ZnCdMg<sub>30</sub>O<sub>32</sub> in P4/mmm, at 300 K by r²SCAN -> intragranular κ<sub>lat</sub> along the a axis (grain size 100 nm) 9.2 W m-1 K-1, lattice thermal conductivity κ<sub>L</sub> of an individual 100 nm crystallite along the b axis 9.2 W m-1 K-1, intragrain lattice thermal conductivity along c for a grain size of 100 nm 11 W m-1 K-1
CuAl5Te8 in C2, at 600 K by r²SCAN+rVV10 -> intragranular κ<sub>lat</sub> along the a axis (grain size 100 nm) 1.7 W m-1 K-1, lattice thermal conductivity κ<sub>L</sub> of an individual 100 nm crystallite along the b axis 1.7 W m-1 K-1, intragrain lattice thermal conductivity along c for a grain size of 100 nm 1.7 W m-1 K-1